compound & space group & system & method & remark & result \\
\hline
Cs2NaTa3O9 & P-3m1, trigonal & - & HISS+SOC & - & calculated direct band gap 3.722 eV; direction-averaged hole mass mh (harmonic mean) 0.743 m0 \\
ZrRhAu2 & P4/mmm, tetragonal & - & PBEsol+DMFT & - & maximum long-time d-shell magnetic moment in the paramagnetic phase 0.069 μ_B; largest instantaneous d-shell magnetic moment 1.197 μ_B; mass enhancement m*/m 1.032 \\
MnGa & Cmcm, orthorhombic & - & PBEsol & without LO-TO splitting & top zone-centre optical mode 295 cm-1 \\
NbFeAs & F-43m, cubic & - & PET-OMat-S+D3(BJ) (machine-learned potential) & - & shear modulus (VRH average) 112.8 GPa; Young's modulus (Voigt–Reuss–Hill average) 285.8 GPa; C11 373.1 GPa; C12 120.3 GPa; C44 104.5 GPa; VRH Poisson's ratio 0.267 \\
selenium & R-3, rhombohedral & - & r2SCAN+D3(BJ) & - & energy per atom referenced to the P3121 structure 24.82 meV/atom \\
hcp Co & P63/mmc & +1.5% shear strain between [1-100] and [0001] & EAM (force field) & without LO-TO splitting & top zone-centre optical mode 321 cm-1 \\
Au2AgCu & Immm & - & PBEsol & - & bulk resistivity at room temperature 2.9 uOhm cm \\
BeCuF4 & P21/c, monoclinic & - & PBEsol & - & lowest zone-center optical phonon frequency (negative if imaginary) -306.5 cm-1 \\
SnZn4Se5 & I-4, tetragonal & - & r2SCAN & - & calculated band gap 1.58 eV \\
ordered ReS1.2Se0.8 & Cm, monoclinic & - & r2SCAN+D3(BJ) & - & ⟨dNN⟩ (Re site, 6-fold coordination) 2.447 angstrom \\
Rh3Cu & P4/mmm & - & PET-OMAD-S (machine-learned potential) & - & volume 13.0 Å³ per atom \\
CuBS2 & I-42d, tetragonal & -0.5% uniaxial strain along [110] & r2SCAN & - & strain-induced change in total energy 0.210 meV/atom; axial stress under uniaxial loading (tensile positive) -0.956 GPa \\
CaIrCuSi2 & I-4m2, tetragonal & - & PBEsol & - & volume 16.1 Å³ per atom \\
FrCsPb2F6 & Fm-3m, cubic & - & r2SCAN+rVV10 & - & formation energy from the elements -2.72 eV/atom \\
ScInN2 & R3m & -1% biaxial strain in the (0001) plane & HSE06 & - & calculated direct band gap 2.324 eV \\
AuZn5 & P-62m & - & MACE-MPA-0 (machine-learned potential) & without LO-TO splitting & top zone-centre optical mode 160 cm-1 \\